H adatom on CsCl-type RuSi(110), one per surface cell, periodic surface cell of 96 Å²
functional: PBEsol + Boltzmann transport
remark: the same calculation in r2SCAN missed its lab check on pure metals; a wider cell would probably scatter more
drift-momentum loss fraction 1 − p on electron scattering (specular = 0): 0.284
Δρ·d per surface, thick-film limit, averaged over current directions: 8.80 μΩ cm nm
surface-scattering contribution to the resistivity–thickness product per surface, thick-film limit, current along [001]: 4.81 μΩ cm nm
surface-scattering contribution to the resistivity–thickness product per surface, thick-film limit, current along [1-10]: 12.79 μΩ cm nm
defect cross-section for diffuse scattering: 2.6 Å²
resistivity-thickness product increment from surface defects, per unit areal density (1 nm⁻²), referenced to the clean surface: 0.81 μΩ cm nm

TiN-capped hcp Ru(11-20) with a thin, melt-quenched cap, layer atom density 45 per nm², sample mean (N = 2), simulation cell area 80 Å²
functional: r2SCAN + Boltzmann transport
remark: this method missed its lab check; a learned potential made the layer; so thin a layer can crystallize, which makes the result depend on the cell
drift-momentum loss fraction 1 − p on electron scattering (specular = 0): 0.685
Δρ·d per surface, thick-film limit, averaged over current directions: 5.27 μΩ cm nm
surface-scattering contribution to the resistivity–thickness product per surface, thick-film limit, current along [0001]: 3.05 μΩ cm nm
surface-scattering contribution to the resistivity–thickness product per surface, thick-film limit, current along [1-100]: 7.49 μΩ cm nm

annealed fcc Ir(111) surface with 7.8 randomly deposited F atoms per nm², 2-sample average, 102 Å² lateral cell
functional: PBEsol + Boltzmann transport
remark: the same calculation in r2SCAN missed its lab check
drift-momentum loss fraction 1 − p on electron scattering (specular = 0): 0.825
(ρ_film − ρ0)·t/2 for a thick film with two identical surfaces: 4.85 μΩ cm nm

bcc W(100) with an ordered adlayer of one H atom per primitive surface cell, (1×1) slab
functional: LAK + Boltzmann transport
remark: the same calculation in r2SCAN missed its lab check; the bare face reconstructs in a wider cell; the layer's order was imposed; the layer has no moiré or disorder to scatter from
drift-momentum loss fraction 1 − p on electron scattering (specular = 0): 0.736
(ρ_film − ρ0)·t/2 for a thick film with two identical surfaces: 16.87 μΩ cm nm

CsCl-type OsAl(110) with 7.9 O atoms/nm², randomly deposited and annealed, 2-sample average, 102 Å² lateral cell
functional: PBEsol + spin-orbit coupling + Boltzmann transport
remark: the same calculation in r2SCAN missed its lab check on pure metals; the bare face reconstructs in this cell
drift-momentum loss fraction 1 − p on electron scattering (specular = 0): 0.630
Δρ·d per surface, thick-film limit, averaged over current directions: 7.32 μΩ cm nm
surface-scattering contribution to the resistivity–thickness product per surface, thick-film limit, current along [001]: 5.40 μΩ cm nm
surface-scattering contribution to the resistivity–thickness product per surface, thick-film limit, current along [1-10]: 9.23 μΩ cm nm

Pd/Si-terminated Fe2P-type Pd2Si(0001) under a thin melt-quenched TiN layer, layer of 44 atoms per nm², mean of 2 samples, cut with its top layer 1.75 Å above the next (Pd/Si) layer, termination variant 1, 145 Å² surface cell
functional: LAK + Boltzmann transport
remark: the same calculation in r2SCAN missed its lab check on pure metals; a learned potential made the layer; so thin a layer can crystallize, which makes the result depend on the cell
drift-momentum loss fraction 1 − p on electron scattering (specular = 0): 0.811
(ρ_film − ρ0)·t/2 for a thick film with two identical surfaces: 38.98 μΩ cm nm

bcc Mo(110) with one adsorbed N atom per cell, 112 Å² surface cell
functional: r2SCAN + Boltzmann transport
remark: this method missed its lab check
drift-momentum loss fraction 1 − p on electron scattering (specular = 0): 0.409
Δρ·d per surface, thick-film limit, averaged over current directions: 4.31 μΩ cm nm
surface-scattering contribution to the resistivity–thickness product per surface, thick-film limit, current along [001]: 5.06 μΩ cm nm
surface-scattering contribution to the resistivity–thickness product per surface, thick-film limit, current along [1-10]: 3.57 μΩ cm nm
defect cross-section for diffuse scattering: 34.1 Å²
resistivity-thickness product increment from surface defects, per unit areal density (1 nm⁻²), referenced to the clean surface: 3.59 μΩ cm nm

hcp Ru(0001) with an ordered adlayer of one O atom per primitive surface cell, (1×1) slab
functional: LAK + Boltzmann transport
remark: the same calculation in r2SCAN missed its lab check; the layer's order was imposed; the layer has no moiré or disorder to scatter from
drift-momentum loss fraction 1 − p on electron scattering (specular = 0): 0.031
(ρ_film − ρ0)·t/2 for a thick film with two identical surfaces: 0.22 μΩ cm nm

fcc Cu(110) with 3.7 O atoms per nm², deposited at random and annealed, mean of 2 samples, 108 Å² surface cell
functional: PBEsol + Boltzmann transport
remark: the same calculation in r2SCAN missed its lab check
drift-momentum loss fraction 1 − p on electron scattering (specular = 0): 0.625
Δρ·d per surface, thick-film limit, averaged over current directions: 8.19 μΩ cm nm
surface-scattering contribution to the resistivity–thickness product per surface, thick-film limit, current along [1-10]: 7.86 μΩ cm nm
surface-scattering contribution to the resistivity–thickness product per surface, thick-film limit, current along [001]: 8.52 μΩ cm nm

D513 Cu2Al3(11-20) under a thin melt-quenched SiO2 layer, layer of 38 atoms per nm², mean of 2 samples, 142 Å² surface cell
functional: PBEsol + Boltzmann transport
remark: the same calculation in r2SCAN missed its lab check on pure metals; a learned potential made the layer; a wider cell would probably scatter more
drift-momentum loss fraction 1 − p on electron scattering (specular = 0): 0.815
Δρ·d per surface, thick-film limit, averaged over current directions: 21.93 μΩ cm nm
surface-scattering contribution to the resistivity–thickness product per surface, thick-film limit, current along [0001]: 26.94 μΩ cm nm
surface-scattering contribution to the resistivity–thickness product per surface, thick-film limit, current along [1-100]: 16.87 μΩ cm nm

thin melt-quenched Rh2O3 film on fcc Rh(100), layer atom density 43 per nm², sample mean (N = 2), simulation cell area 116 Å²
functional: r2SCAN + Boltzmann transport
remark: this method missed its lab check; a learned potential made the layer
drift-momentum loss fraction 1 − p on electron scattering (specular = 0): 0.871
(ρ_film − ρ0)·t/2 for a thick film with two identical surfaces: 5.80 μΩ cm nm

ideal flat Si-terminated WSi2(101) surface of the C11b phase, free of adsorbates, slab cut with (W) as the second layer, 0.99 Å beneath the top one, primitive surface mesh
functional: r2SCAN + Boltzmann transport
remark: this method missed its lab check on pure metals
drift-momentum loss fraction 1 − p on electron scattering (specular = 0): 0.482
Δρ·d per surface, thick-film limit, averaged over current directions: 48.72 μΩ cm nm
surface-scattering contribution to the resistivity–thickness product per surface, thick-film limit, current along [010]: 5.27 μΩ cm nm
surface-scattering contribution to the resistivity–thickness product per surface, thick-film limit, current along [10-1]: 90.70 μΩ cm nm
non-specularity 1 − p of electron scattering, unrelaxed geometry (0 if specular): 0.480
thickness-normalised excess resistivity Δρ·d for one surface of a thick film, 100% diffuse scattering: 101.11 μΩ cm nm

RuO2-capped hcp Ru(10-10) with a thin, melt-quenched cap, layer areal density 42 atoms nm⁻², mean over 2 realizations, cleaved with the outermost plane 0.78 Å above the second, in-plane cell area 92 Å²
functional: r2SCAN + Boltzmann transport
remark: this method missed its lab check; a learned potential made the layer
drift-momentum loss fraction 1 − p on electron scattering (specular = 0): 0.785
Δρ·d per surface, thick-film limit, averaged over current directions: 5.31 μΩ cm nm
surface-scattering contribution to the resistivity–thickness product per surface, thick-film limit, current along [1-210]: 7.20 μΩ cm nm
surface-scattering contribution to the resistivity–thickness product per surface, thick-film limit, current along [0001]: 3.43 μΩ cm nm

CsCl-type NiAl(110) roughened by a compact island of about half a monolayer of its own atoms, 93 Å² surface cell
functional: LAK + Boltzmann transport
remark: the same calculation in r2SCAN missed its lab check on pure metals
drift-momentum loss fraction 1 − p on electron scattering (specular = 0): 0.786
Δρ·d per surface, thick-film limit, averaged over current directions: 10.93 μΩ cm nm
surface-scattering contribution to the resistivity–thickness product per surface, thick-film limit, current along [001]: 8.40 μΩ cm nm
surface-scattering contribution to the resistivity–thickness product per surface, thick-film limit, current along [1-10]: 13.47 μΩ cm nm

MnP-type NiSi(010) with 7.9 C atoms/nm², randomly deposited and annealed, 2-sample average, 114 Å² lateral cell
functional: PBEsol + Boltzmann transport
remark: the same calculation in r2SCAN missed its lab check on pure metals
drift-momentum loss fraction 1 − p on electron scattering (specular = 0): 0.738
Δρ·d per surface, thick-film limit, averaged over current directions: 16.05 μΩ cm nm
surface-scattering contribution to the resistivity–thickness product per surface, thick-film limit, current along [100]: 12.15 μΩ cm nm
surface-scattering contribution to the resistivity–thickness product per surface, thick-film limit, current along [001]: 19.93 μΩ cm nm

thin melt-quenched SiO2 film on fcc Ir(111), layer atom density 38 per nm², sample mean (N = 2), simulation cell area 102 Å²
functional: r2SCAN + Boltzmann transport
remark: this method missed its lab check; a learned potential made the layer
drift-momentum loss fraction 1 − p on electron scattering (specular = 0): 0.837
(ρ_film − ρ0)·t/2 for a thick film with two identical surfaces: 4.91 μΩ cm nm

Al-term. B20-PtAl(110), clean flat surface, termination whose top layer sits 0.65 Å above the next (Al/Pt) layer, primitive surface unit cell
functional: r2SCAN + Boltzmann transport
remark: this method missed its lab check on pure metals; leaves out conduction by topological surface states
drift-momentum loss fraction 1 − p on electron scattering (specular = 0): 0.329
Δρ·d per surface, thick-film limit, averaged over current directions: 22.02 μΩ cm nm
surface-scattering contribution to the resistivity–thickness product per surface, thick-film limit, current along [001]: 17.82 μΩ cm nm
surface-scattering contribution to the resistivity–thickness product per surface, thick-film limit, current along [1-10]: 26.29 μΩ cm nm
non-specularity 1 − p of electron scattering, unrelaxed geometry (0 if specular): 0.329
thickness-normalised excess resistivity Δρ·d for one surface of a thick film, 100% diffuse scattering: 66.98 μΩ cm nm

L12 Al3Lu(111) with one adsorbed Cl atom per cell, 120 Å² surface cell
functional: r2SCAN + Boltzmann transport
remark: this method missed its lab check on pure metals
drift-momentum loss fraction 1 − p on electron scattering (specular = 0): 0.658
(ρ_film − ρ0)·t/2 for a thick film with two identical surfaces: 14.45 μΩ cm nm
defect cross-section for diffuse scattering: 2.1 Å²
resistivity-thickness product increment from surface defects, per unit areal density (1 nm⁻²), referenced to the clean surface: 0.46 μΩ cm nm

Al-terminated D023 Al3Zr(101) with a flat, clean surface, cut with its top layer 0.49 Å above the next (Al) layer, termination variant 1, primitive surface cell
functional: PBEsol + Boltzmann transport
remark: the same calculation in r2SCAN missed its lab check on pure metals
drift-momentum loss fraction 1 − p on electron scattering (specular = 0): 0.516
Δρ·d per surface, thick-film limit, averaged over current directions: 25.35 μΩ cm nm
surface-scattering contribution to the resistivity–thickness product per surface, thick-film limit, current along [010]: 5.83 μΩ cm nm
surface-scattering contribution to the resistivity–thickness product per surface, thick-film limit, current along [10-1]: 44.89 μΩ cm nm
non-specularity 1 − p of electron scattering, unrelaxed geometry (0 if specular): 0.523
thickness-normalised excess resistivity Δρ·d for one surface of a thick film, 100% diffuse scattering: 49.10 μΩ cm nm

Al-terminated L10 TiAl(001) with a flat, clean surface, (1×1) slab
functional: r2SCAN + Boltzmann transport
remark: this method missed its lab check on pure metals
drift-momentum loss fraction 1 − p on electron scattering (specular = 0): 0.018
(ρ_film − ρ0)·t/2 for a thick film with two identical surfaces: 0.22 μΩ cm nm
non-specularity 1 − p of electron scattering, unrelaxed geometry (0 if specular): 0.018
thickness-normalised excess resistivity Δρ·d for one surface of a thick film, 100% diffuse scattering: 12.13 μΩ cm nm

melt-quenched SiOCH thin film on CsCl-type IrAl(110), layer atom density 54 per nm², sample mean (N = 2), simulation cell area 101 Å²
functional: PBEsol + Boltzmann transport
remark: the same calculation in r2SCAN missed its lab check on pure metals; a learned potential made the layer; a wider cell would probably scatter more
drift-momentum loss fraction 1 − p on electron scattering (specular = 0): 0.416
Δρ·d per surface, thick-film limit, averaged over current directions: 16.99 μΩ cm nm
surface-scattering contribution to the resistivity–thickness product per surface, thick-film limit, current along [001]: 10.42 μΩ cm nm
surface-scattering contribution to the resistivity–thickness product per surface, thick-film limit, current along [1-10]: 23.36 μΩ cm nm

Si-terminated fluorite NiSi2(111) with a flat, clean surface, slab cut with (Ni) as the second layer, 0.78 Å beneath the top one, primitive surface mesh
functional: PBEsol + Boltzmann transport
remark: the same calculation in r2SCAN missed its lab check on pure metals
drift-momentum loss fraction 1 − p on electron scattering (specular = 0): 0.497
(ρ_film − ρ0)·t/2 for a thick film with two identical surfaces: 14.08 μΩ cm nm
non-specularity 1 − p of electron scattering, unrelaxed geometry (0 if specular): 0.500
thickness-normalised excess resistivity Δρ·d for one surface of a thick film, 100% diffuse scattering: 28.32 μΩ cm nm

ruthenium adsorption system on fcc rhodium (100) with one adsorbed atom per cell, periodic surface cell of 116 Å²
functional: PBEsol + Boltzmann transport
remark: the same calculation in r2SCAN missed its lab check; a lower electronic state was found but not used
drift-momentum loss fraction 1 − p on electron scattering (specular = 0): 0.632
(ρ_film − ρ0)·t/2 for a thick film with two identical surfaces: 4.23 μΩ cm nm
defect cross-section for diffuse scattering: 29.1 Å²
resistivity-thickness product increment from surface defects, per unit areal density (1 nm⁻²), referenced to the clean surface: 1.95 μΩ cm nm

bcc Mo(111) under a thin melt-quenched Al2O3 layer, layer of 48 atoms per nm², mean of 2 samples, 155 Å² surface cell
functional: r2SCAN + Boltzmann transport
remark: this method missed its lab check; a learned potential made the layer
drift-momentum loss fraction 1 − p on electron scattering (specular = 0): 0.924
(ρ_film − ρ0)·t/2 for a thick film with two identical surfaces: 10.67 μΩ cm nm

Al-terminated θ-CuAl2(001) with a flat, clean surface, periodic surface cell of 144 Å²
functional: PBEsol + Boltzmann transport
remark: the same calculation in r2SCAN missed its lab check on pure metals
drift-momentum loss fraction 1 − p on electron scattering (specular = 0): 0.172
(ρ_film − ρ0)·t/2 for a thick film with two identical surfaces: 3.27 μΩ cm nm
non-specularity 1 − p of electron scattering, unrelaxed geometry (0 if specular): 0.174
thickness-normalised excess resistivity Δρ·d for one surface of a thick film, 100% diffuse scattering: 18.98 μΩ cm nm

D019 Al3Y(0001) with a flat, clean surface, (1×1) slab
functional: PBEsol + Boltzmann transport
remark: the same calculation in r2SCAN missed its lab check on pure metals
drift-momentum loss fraction 1 − p on electron scattering (specular = 0): 0.330
(ρ_film − ρ0)·t/2 for a thick film with two identical surfaces: 20.12 μΩ cm nm
non-specularity 1 − p of electron scattering, unrelaxed geometry (0 if specular): 0.333
thickness-normalised excess resistivity Δρ·d for one surface of a thick film, 100% diffuse scattering: 60.94 μΩ cm nm

CaF2-type PtAl2(110) with a single adsorbed H atom per supercell, periodic surface cell of 148 Å²
functional: PBEsol + Boltzmann transport
remark: the same calculation in r2SCAN missed its lab check on pure metals
drift-momentum loss fraction 1 − p on electron scattering (specular = 0): 0.482
Δρ·d per surface, thick-film limit, averaged over current directions: 6.99 μΩ cm nm
surface-scattering contribution to the resistivity–thickness product per surface, thick-film limit, current along [1-10]: 6.07 μΩ cm nm
surface-scattering contribution to the resistivity–thickness product per surface, thick-film limit, current along [001]: 7.91 μΩ cm nm
defect cross-section for diffuse scattering: 18.3 Å²
resistivity-thickness product increment from surface defects, per unit areal density (1 nm⁻²), referenced to the clean surface: 2.66 μΩ cm nm

P-3m1 Pt2Al3(01-12) with one adsorbed H atom per cell, 151 Å² surface cell
functional: PBEsol + Boltzmann transport
remark: the same calculation in r2SCAN missed its lab check on pure metals
drift-momentum loss fraction 1 − p on electron scattering (specular = 0): 0.564
Δρ·d per surface, thick-film limit, averaged over current directions: 16.11 μΩ cm nm
surface-scattering contribution to the resistivity–thickness product per surface, thick-film limit, current along [2-1-10]: 5.04 μΩ cm nm
surface-scattering contribution to the resistivity–thickness product per surface, thick-film limit, current along [01-1-1]: 27.50 μΩ cm nm
defect cross-section for diffuse scattering: 7.3 Å²
resistivity-thickness product increment from surface defects, per unit areal density (1 nm⁻²), referenced to the clean surface: 2.08 μΩ cm nm

Mo-terminated A15 Mo3Al(110) with a flat, clean surface, slab cut with (Al) as the second layer, 0.87 Å beneath the top one, primitive surface mesh
functional: r2SCAN + Boltzmann transport
remark: this method missed its lab check on pure metals
drift-momentum loss fraction 1 − p on electron scattering (specular = 0): 0.190
Δρ·d per surface, thick-film limit, averaged over current directions: 4.39 μΩ cm nm
surface-scattering contribution to the resistivity–thickness product per surface, thick-film limit, current along [001]: 3.41 μΩ cm nm
surface-scattering contribution to the resistivity–thickness product per surface, thick-film limit, current along [1-10]: 5.38 μΩ cm nm
non-specularity 1 − p of electron scattering, unrelaxed geometry (0 if specular): 0.183
thickness-normalised excess resistivity Δρ·d for one surface of a thick film, 100% diffuse scattering: 23.09 μΩ cm nm

Al-terminated L12 Al3Sc(100) roughened by 0.5 monolayer of its own atoms on random lattice sites, 2-sample average, 134 Å² lateral cell
functional: LAK + Boltzmann transport
remark: the same calculation in r2SCAN missed its lab check on pure metals
drift-momentum loss fraction 1 − p on electron scattering (specular = 0): 0.742
(ρ_film − ρ0)·t/2 for a thick film with two identical surfaces: 19.94 μΩ cm nm

Si-terminated C54 TiSi2(111) with a flat, clean surface, cut with its top layer 0.28 Å above the next (Si) layer, primitive surface cell, with a the shortest axis and c the longest
functional: PBEsol + Boltzmann transport
remark: the same calculation in r2SCAN missed its lab check on pure metals
drift-momentum loss fraction 1 − p on electron scattering (specular = 0): 0.530
Δρ·d per surface, thick-film limit, averaged over current directions: 12.92 μΩ cm nm
surface-scattering contribution to the resistivity–thickness product per surface, thick-film limit, current along [1-10]: 12.48 μΩ cm nm
added resistivity times thickness per surface of a thick film (current perpendicular to [1-10]): 13.37 μΩ cm nm
non-specularity 1 − p of electron scattering, unrelaxed geometry (0 if specular): 0.524
thickness-normalised excess resistivity Δρ·d for one surface of a thick film, 100% diffuse scattering: 24.38 μΩ cm nm

Al-terminated C2/m CuAl(001) with 15.8 O atoms per nm², deposited at random and annealed, mean of 2 samples, cut with its top layer 0.22 Å above the next (Al) layer, termination variant 1, 146 Å² surface cell, cell with β = 125°
functional: PBEsol + Boltzmann transport
remark: the same calculation in r2SCAN missed its lab check on pure metals; the bare face reconstructs in this cell
drift-momentum loss fraction 1 − p on electron scattering (specular = 0): 0.578
Δρ·d per surface, thick-film limit, averaged over current directions: 13.40 μΩ cm nm
surface-scattering contribution to the resistivity–thickness product per surface, thick-film limit, current along [010]: 9.38 μΩ cm nm
surface-scattering contribution to the resistivity–thickness product per surface, thick-film limit, current along [100]: 17.39 μΩ cm nm